Calculated properties

We ran DFT-PBE on VSi5C6 (No. 115) (under 2.5 GPa pressure) and found that its near-Fermi-level density of states (DOS, window half-width ≈ 0.4 eV) is 0.212 states/eV per atom.

When W3VO8 (No. 12) is calculated with SCAN, the near-Fermi-level density of states (DOS, window half-width ≈ 0.4 eV) is 0.420 states/eV per atom.